Calculated properties

According to ωB97X-D3(BJ), the TS of the ligand exchange BBr3(g) + SiH(CH3)3(g) → BHBr2(g) + SiBr(CH3)3(g) (singlet PES) has a Si-Br distance (forming bond) of 2.68 Å and a Si-Br Mayer bond order (forming bond) of 0.42.
According to ωB97X-D3(BJ), the TS of the ligand exchange WH2Br3(g) + SiH4(g) → WH3Br2(g) + SiH3Br(g) (doublet-state reaction) has a Si-Br distance (forming bond) of 2.40 Å and a Si-Br Mayer bond order (forming bond) of 0.77.